Simulation summary

1. Fe$_3$Sr$_2$O$_5$ in Cmmm, #65, spins ferromagnetic: DFT-HSE06 largest atomic spin magnetic moment 3.677 μB
2. TiCsSe$_2$ in C2/c, #15: DFT-PBEsol largest atomic spin magnetic moment 0.814 μB
3. NiPtCo$_2$ in Amm2, #38, -4.5% biaxial strain in the (100) plane: DFT (LDA) largest atomic spin magnetic moment 1.640 μB
4. Mn$_2$NbTe$_6$ in C2/m, #12, +1.6% biaxial strain in the (010) plane: HSEsol largest atomic spin magnetic moment 3.999 μB
5. Al$_2$Co$_3$Se$_6$ in R3, #146, spins up-up-down: DFT-HSE06 largest atomic spin magnetic moment 2.412 μB
6. MnMg$_3$O$_4$ in Cmmm, #65: N12-SX largest atomic spin magnetic moment 4.443 μB
7. TaSm$_6$O$_{12}$ in R$\bar{3}$, #148: DFT-PBEsol largest atomic spin magnetic moment 4.921 μB
8. AgTlMnTe2 in F222, at 1 GPa: DFT-r2SCAN largest atomic spin magnetic moment 4.255 μB
9. Sn$_2$NiMgO$_6$ in R3, #146, spins ferromagnetic: r2SCAN50 largest atomic spin magnetic moment 1.843 μB
10. MnRb$_2$Br$_4$ in Fmmm, #69, -2% uniaxial strain along [001]: optPBE-vdW largest atomic spin magnetic moment 4.318 μB
11. Ca2Co2NiGe2 in Pmma: DFT-PBE largest atomic spin magnetic moment 0.170 μB
12. BaSrLaRuO6 in F-43m: PBEsol+SOC (remark: not the ground state) largest atomic spin magnetic moment 1.927 μB, highest atom-resolved orbital moment m$_L$ in absolute value 0.031 μB
13. MnCdSSe in Pmm2, #25, spins alternating (110) planes: revPBE0 largest atomic spin magnetic moment 4.383 μB
14. Li2EuGeS4 in I-42m, +1.5% biaxial strain in the (100) plane: DFT-PBEsol largest atomic spin magnetic moment 6.613 μB, total energy per atom referenced to zero strain 2.137 meV atom⁻¹, half-trace of the in-plane stress tensor (compression negative) 1.275 GPa
15. TiAgF6 in P-1: LDA+U largest atomic spin magnetic moment 0.571 μB
16. Pt$_3$Er in Pm$\bar{3}$m, #221: rVV10+U+SOC largest atomic spin magnetic moment 2.857 μB, highest atom-resolved orbital moment m$_L$ in absolute value 1.930 μB
17. VPbO$_2$H in P4/mmm, #123: DFT-HSE06 largest atomic spin magnetic moment 1.790 μB
18. Mn$_2$CaK$_2$Te$_4$ in Cm, #8: DFT-PBEsol largest atomic spin magnetic moment 3.900 μB
19. MoGd$_2$O$_6$ in I$\bar{4}$2m, #121: MVS largest atomic spin magnetic moment 6.754 μB
20. CuGdF$_6$ in R$\bar{3}$m, #166: DFT-PBEsol largest atomic spin magnetic moment 6.811 μB
21. CuFeAg$_2$P$_2$O$_8$ in P$\bar{4}$, #81, +3% uniaxial strain along [001]: LDA+U largest atomic spin magnetic moment 3.747 μB
22. SnCrRbSe$_4$ in P1, #1: DFT-r2SCAN largest atomic spin magnetic moment 3.126 μB
23. GdSH in P4/nmm, #129, at 2 GPa: DFT-r2SCAN largest atomic spin magnetic moment 6.768 μB
24. Bi$_2$FeF$_8$ in C2/m, #12, +1.5% biaxial strain in the (001) plane: DFT (LDA) largest atomic spin magnetic moment 3.610 μB